Simulation summary

| Compound | Symmetry | System | Theory | Remark | Result | expt. |
|---|---|---|---|---|---|---|
| PbMgSe2 | R-3m | - | HSE06@PBE | - | calculated band gap 1.2 eV | - |
| PbSn4Se5(100) surface | No. 139 | 8.6 Å film | PBE | - | ionization potential 4.6 eV | - |
| Si2CSn | No. 31 | - | r2SCAN | - | volume 18 Å³ per atom | - |
| SiGeO4 | Cmmm | neutral Ge vacancy, 24-atom cell | LDA | - | calculated widest gap near the Fermi level 2.981 eV; calculated gap between filled and empty levels 0.000 eV | - |
| Hf2TiSe6 | No. 148 | two-dimensional (2D) nanosheet, 2 layers | optB86b-vdW | - | work function 5.4 eV | - |
| TaNbSe2S2I4 | - | sheet | LDA+SOC | - | ionization potential 5.2 eV | - |
| Cd2SSe | No. 156 | - | GLLB-SC | - | calculated widest gap near the Fermi level 1.646 eV; calculated gap between filled and empty levels 1.646 eV | - |
| CdZnNbVO7 | No. 1 | - | PBE | - | lattice constant a 5.364 Å; lattice constant b 5.429 Å; lattice constant c 5.907 Å | - |
| Pb2LaNbS6 | Pmm2 | - | PBE | doubtful: the gap is so narrow that the bands may be inverted | mean electron mass 0.38 electron masses | - |
| TiCrN2 | P4/mmm | (110) surface, 8.3 Å film | PBE | doubtful: it includes the strain energy of another functional's geometry | surface energy 1.2 J/m² | - |
| orthorhombic NiGe | Pnma | (100) surface, 10.8 Å film | PBE | - | work function 4.6 eV | - |
| Cs4SnGeI7Cl5 | No. 1 | - | r2SCAN+D3(BJ)-ATM | - | mean electron mass 0.43 electron masses | - |
| Ru3Co4 | No. 12 | - | LDA | - | energy of formation 0.2 eV per atom | - |
| SnZnSe2 | No. 160 | Br atom occupying a Se lattice site (BrSe) (next to 3 Sn), 1 in 14 | PBEsol+D3(BJ) | doubtful: it includes the strain energy of another functional's geometry | substitution energy 0.4 eV | - |
| Ni2B(101) surface | No. 140 | 4.9 Å film | PBE | - | surface energy 2.2 J/m² | - |
| InGaScAlO6 | No. 8 | - | PBE | - | mean distance from Al to its 4 nearest neighbours 1.815 Å; mean distance from Sc to its 4 nearest neighbours 2.108 Å | - |
| AgTe2Se | I4/mmm | (100) surface, 8.8 Å film | SevenNet-0 (machine-learned potential) | - | surface energy 0.1 J/m² | - |
| ZrTiSi2(100) surface | No. 31 | 7.5 Å film | LDA | doubtful: it includes the strain energy of another functional's geometry | surface energy 2.2 J/m² | - |
| gray antimony (Sb) | - | (0001)-oriented surface, 14.7 Å film | PBEsol | - | work function 4.3 eV | Sb (R-3m): work function 4.56 eV (approximate, photoelectric threshold) |
| HfZrTiN3 | No. 156 | neutral Hf monovacancy (VHf), 24-atom cell | PBE | - | mean outward shift of the defect site's first shell of neighbours 0.096 Å; largest shift of a host atom 0.125 Å | - |
| In3GaN4 | No. 156 | - | HSE03 | - | calculated widest gap near the Fermi level 0.657 eV; calculated gap between filled and empty levels 0.657 eV | - |
| AlGa2As2Sb | No. 1 | - | AM05 | - | hole mass (harmonic mean over directions) 0.094 m_e; energy of mixing from Ga3As2Sb and Al3As2Sb in the Imm2 structure 5.058 meV/atom | - |
| Hg2STe | No. 160 | - | LDA | doubtful: it includes the strain energy of another functional's geometry | energy of formation -0.1 eV per atom | - |
| Mg2Cl3Br(11-20) surface | No. 187 | 6.5 Å film | HSE03 | - | ionization potential 7.4 eV | - |